Simulation summary

With DFT-HSE06, we obtain for monoclinic ZrSrGeO5 (C2/c) a calculated min. direct gap of 5.49 eV and a calculated Eg (with SOC) of 5.49 eV.
Calculations on triclinic C7H9AuN4S2 (P-1) with DFT-HSE06 yield a calculated min. direct gap of 3.78 eV, a calculated Eg (with SOC) of 3.40 eV and a calculated direct band gap with SOC of 3.55 eV.
With DFT-HSE06, we obtain for monoclinic Bi3Se5O14F (P2_1) a calculated min. direct gap of 4.88 eV, a calculated Eg (with SOC) of 4.23 eV and a calculated direct band gap with SOC of 4.23 eV.
With DFT-HSE06, we obtain for monoclinic CoCs2Br4 (P2_1/m) a calculated min. direct gap of 4.26 eV.
With DFT-HSE06, we obtain for K3NaAu2As2 (Pm) a calculated min. direct gap of 1.47 eV, a calculated Eg (with SOC) of 1.23 eV and a calculated direct band gap with SOC of 1.39 eV.
With DFT-r2SCAN, we obtain for triclinic GaRa2HP4O14 (P-1) a calculated min. direct gap of 6.00 eV and a calculated Eg (with SOC) of 5.85 eV.
Calculations on monoclinic SrAgC2O6 (C2/c) with DFT-r2SCAN yield a calculated min. direct gap of 0.48 eV.
Calculations on tetragonal KH4Cl5 (I4_1/a) with DFT-r2SCAN yield a calculated min. direct gap of 6.50 eV.
With DFT-HSE06, we obtain for triclinic C15H10N2S (P-1) a calculated min. direct gap of 3.52 eV and a calculated Eg (with SOC) of 3.39 eV.
With DFT-HSE06, we obtain for rhombohedral Mo3Lu2Ba6O18 (R-3m) a calculated min. direct gap of 3.35 eV and a calculated Eg (with SOC) of 3.20 eV.
Calculations on tetragonal Rb7O2Br3 (I4/mmm) with r2SCAN+rVV10 yield a calculated min. direct gap of 0.81 eV.
With DFT-HSE06, we obtain for Cs2PdClF3 (Amm2) a calculated min. direct gap of 3.90 eV and a calculated Eg (with SOC) of 3.83 eV.